Simulation summary

According to r2SCAN+rVV10, the band of the O-H stretch of hydrogen-bonded OH bonded to two Al and Hf (2 modes per cell) at the reacting site after the step O-H* + Hf(MeCp)2Me(OMe) → O-Hf(MeCp)2(OMe)* + CH4 on hydroxyl-covered (0001) face of alpha-Al2O3 with 15.3 bridged OH groups/nm² (1.4 nm² cell) (remark: such values missed their lab check in r2SCAN+rVV10; the product may have lower forms) has an intensity-weighted mean harmonic frequency of 3455 cm⁻¹ and a harmonic band position after H → D exchange of 2515 cm⁻¹.
According to GGA-PBEsol, the band of the symmetric C-H stretch of CH3 bonded to C (3 modes per cell) at the reacting site after the step O-H* + Hf(NEtMe)4 → O-Hf(NEtMe)3* + HNEtMe on (2×1)-reconstructed Si(100) surface with each dimer capped by one OH and one H and all OH on the same side of the row (1.2 nm² cell) (remark: the product may have lower forms) has an intensity-weighted mean harmonic frequency of 2948 cm⁻¹.
At the RPBE at r2SCAN's lattice level, the H–C complex (H(i)–C(Si)) in 4H-SiC [No. 186] (4H polytype, charge +1, Cs symmetry, local vibrational mode: the highest of 6, mainly a stretch of C-H) shows a harmonic frequency calculated in the 96-atom host supercell with one k-point of 2922 cm⁻¹.
At the r2SCAN+rVV10 level, a gain peak (mostly the Si-H stretch of SiH3 bonded to O; the higher in wavenumber of 2 such) in the infrared difference spectrum (after less before, reacting groups only, field normal to the surface, 20 cm-1 line width) of the step O-H* + SiH3(NiPr2) → O-SiH3* + HNiPr2 on α-cristobalite SiO2(101) with 4.9 single silanols per nm² (1.6 nm² cell) (remark: such values missed their lab check in r2SCAN+rVV10; the product may have lower forms) shows an ω_harm of 2239 cm⁻¹.
According to HSE06 at r2SCAN's lattice, F on O's site in HfSiO4 [I41/amd] (charge +1, Cs symmetry, local vibrational mode: the only one, mainly a stretch of Si-F, in a phonon gap) (remark: its lab check passed, but had no case like this; may lie within the host's longitudinal optical band) has a harmonic vibrational wavenumber of 706 cm⁻¹.
According to r²SCAN, the Mg–C complex (MgHf–CO) in monoclinic HfO2 (charge +2, at a 3-fold site of O, C1 symmetry, local vibrational mode: the 3rd highest of 3) (remark: its lab check passed, but had no case like this; may lie within the host's longitudinal optical band) has a harmonic vibrational wavenumber of 837 cm⁻¹ and a harmonic LVM frequency (defect carbon as ¹³C instead of ¹²C) of 830 cm⁻¹.
At the rev-vdW-DF2 level, the band of the symmetric N-H stretch of hydrogen-bonded NH2 bonded to Si (the lower in wavenumber of 2 such; 2 modes per cell) at the reacting site after the step N-MoF5* + NH3 → N-MoF4(NH2)* + HF (earlier: MoF6 binds at N-H and loses F as HF; one surface proton had also moved) on (0001)-oriented β-Si3N4 with 6.0 NH2 and 6.0 NH surface species per nm² (1.5 nm² cell) (remark: such values missed their lab check in r2SCAN+rVV10; the product may have lower forms) shows an intensity-weighted mean harmonic frequency of 3363 cm⁻¹.
According to GGA-PBEsol, the band of the bend of SiH bonded to two Ge and Si (2 modes per cell) at the reacting site after the step SiH2Cl2(g) → SiHCl2* + H* (at the two atoms of one dimer (bare Si and bare Si)) on clean Si0.25Ge0.75(001)-2×1 (2.5 nm² cell) (remark: the product may have lower forms) has an intensity-weighted mean harmonic frequency of 573 cm⁻¹.
At the r2SCAN+rVV10 level, a gain peak (mostly the less bonded N-H stretch of hydrogen-bonded NH2 bonded to Al) in the infrared difference spectrum (after less before, reacting groups only, field normal to the surface, 20 cm-1 line width) of the step N-H* + SiMe3(NMe2) → N-SiMe3* + HNMe2 on AlN(10-10), with one NH2 on each top Al and one H on each top N (0.9 nm² cell) (remark: the product may have lower forms) shows an ω_harm of 3590 cm⁻¹.